{"formula": "monoclinic CH₄N₆", "sg": "#14", "xc": "r²SCAN+rVV10", "elastic constant (C44) [GPa]": 14.6, "elastic constant (C55) [GPa]": 7.2, "elastic constant (C66) [GPa]": 1.5, "elastic constant (C15) [GPa]": -1.9, "elastic constant (C25) [GPa]": 3.1, "elastic constant (C35) [GPa]": 11.2}
{"formula": "Fe11Ga13O32", "sg": "P-1", "xc": "r²SCAN+U", "other spins edge below the valence band top [eV]": 0.06, "other spins edge above the conduction band bottom [eV]": 0.01}
{"formula": "tetragonal ordered Ba₃Mg₀.₅Zn₀.₅", "sg": "#139", "xc": "DFT-r2SCAN", "electrons per atom (filled shells, Ba 5p)": 6.0, "band centre from the Fermi level (filled shells, Ba 5p) [eV]": -14.59, "electrons per atom (filled shells, Zn 3d)": 10, "band centre from the Fermi level (filled shells, Zn 3d) [eV]": -7.10}
{"formula": "monoclinic ZnAl₂SiO₆", "sg": "#15", "xc": "DFT-r2SCAN", "computed band gap [eV]": 4.5}
{"formula": "hexagonal La₃RhIn₂Al₃", "sg": "#189", "xc": "DFT-r2SCAN", "electrons per atom (filled shells, La 5d)": 2.2, "band centre from the Fermi level (filled shells, La 5d) [eV]": -1.92, "electrons per atom (filled shells, La 4f)": 0.1, "band centre from the Fermi level (filled shells, La 4f) [eV]": -1.54, "electrons per atom (filled shells, Rh 4d)": 8.3, "band centre from the Fermi level (filled shells, Rh 4d) [eV]": -2.52}
{"formula": "NaAcMo2O8", "sg": "I-4", "xc": "DFT-r2SCAN", "electron mass (in the ab plane) [m_e]": 1.8, "electron mass (along c) [m_e]": 26}
{"formula": "tetragonal Sc₂TiGa₉", "sg": "#123", "xc": "DFT-r2SCAN", "unscreened plasma energy of free electrons [eV]": 5.78, "least unscreened plasma energy over polarisations [eV]": 5.70, "lowest plasmon [eV]": 14.80, "plasmonic quality −ε1/ε2 at 633 nm": 0.00, "sunlight absorbed by an opaque piece [%]": 34, "daylight through a 10 nm film [%]": 13}
{"formula": "CaMg2(PO4)2", "sg": "P-3", "xc": "DFT-r2SCAN", "elastic constant (C15) [GPa]": 2.6}